| formula | space group | case | measured | method | remark | result |
|---|---|---|---|---|---|---|
| chalcopyrite CdSnP2 | I-42d | - | band gap = 1.17 eV (chalcopyrite, direct, lowest interband transition A) | B3LYP | - | calculated widest gap near the Fermi level 1.111 eV; calculated gap between filled and empty levels 1.111 eV |
| Zr2Nb3Fe | R-3m, #166 | Ru-on-Fe substitution (Ru_Fe), 1 in 4 | - | vdW-DF-C09 | doubtful: it includes the strain energy of another functional's geometry | substitution energy -0.79 eV |
| YPd5Si | P4/mmm, #123 | Au-on-Pd substitution (Au_Pd) (12-fold site), 1 in 20 | - | AM05 | doubtful: it includes the strain energy of another functional's geometry | substitution energy 0.30 eV |
| NbNi | P4/mmm, #123 | - | - | BEEF-vdW | - | density of states within about 0.2 eV of the Fermi level 0.965 states/eV per atom; mean Fermi velocity 4.305 10⁵ m/s |